Crystal  Symmetry  System  Theory  Remark  Result
Cs2HgNpCl6  Pmmn  -  r²SCAN+rVV10  -  magnitude of e²qQ/h at the Hg site 36.6 MHz; highest ν_NQR(Hg) 20.6 MHz
C32H30Mn2N2O10  P-1  -  r²SCAN+SOC  -  magneto-crystalline anisotropy energy density K_MCA 0.012 MJ/m³; magnetocrystalline energy 0.026 meV per magnetic atom
Ba4RhCu  P2/m  -  r²SCAN+rVV10  -  Fermi-level DOS projected onto Cu 3d orbitals (per eV per Cu atom) 0.015
α-La2WO6  -  antisite tungsten on the lanthanum sublattice, crystallographic site 4b, atomic coordinates (0.16, 0.01, 0.51)  HSE06 hybrid DFT  further charges may be stable  (2+/+) double donor level above the valence band 3.41 eV; (2+/+) double donor level below the conduction band 0.93 eV
Sc2AgGa3  Pmm2  -  r2SCAN meta-GGA  -  A_U 0.19
Ni3RhZn  P21/m  -  r²SCAN+SOC  -  magnetic anisotropy field H_K 1.6 T
Nb2Mn3Ru  C2  -  r2SCAN meta-GGA  -  bulk resistivity times mean free path along the axis where the product is largest 27.0 ×10⁻¹⁶ Ω m²
Na2CeCuCl8  P-1  -  r²SCAN+rVV10 shifted to the HSE06 gap  -  optical absorption edge at 10 μm⁻¹ (direct transitions only) 3.32 eV
VO2F  Pnma  -  r²SCAN+rVV10  -  u_rms(V) along a at 298 K 0.085 Å; rms displacement of V along the b axis at 298 K 0.067 Å; r.m.s. amplitude of thermal vibration of V along the c-axis at T = 298 K 0.098 Å; u_rms(O) along a at 298 K 0.108 Å; rms displacement of O along the b axis at 298 K 0.092 Å; r.m.s. amplitude of thermal vibration of O along the c-axis at T = 298 K 0.110 Å
NiAuO2  P63/mmc  -  r²SCAN+U  -  magnitude of e²qQ/h at the Au site 361 MHz; highest ν_NQR(Au) 181 MHz
cementite-type Co3C  -  -  r²SCAN+SOC  -  C orbital magnetic moment (spin quantization axis along a) -0.001 Bohr magnetons; C orbital moment for magnetization along the b axis -0.002 Bohr magnetons
EuSnBr4  R-3m  -  r²SCAN+U  -  Curie temperature T_C 2.9 K; mean-field transition temperature T_MF 5.9 K; Curie–Weiss temperature 5.9 K; width of the magnon spectrum 0.65 meV